First-principles data

[r²SCAN+rVV10] SiO2(101) surface in the α-cristobalite phase with a silanol number of 4.9 OH/nm² (single silanols), etch step (*O)2ZrF2 + HCl(g) → (*O)ZrClF2···*OH (HCl adding across the Zr-O back bond; once the site has reacted with 1 HF; Zr in place of the reacting Si atom; the site also has a dative bond to *OH), in-plane cell area of 1.63 nm² (remark: this method missed its lab check on barriers): barrier height ΔE‡ above the adsorbed pre-reaction complex = 0.19 eV, saddle-point energy relative to the separated-reactant asymptote = -0.27 eV, E_a,rev = 0.33 eV, effective barrier (largest energy rise from an earlier to a later state along the pathway) = 0.19 eV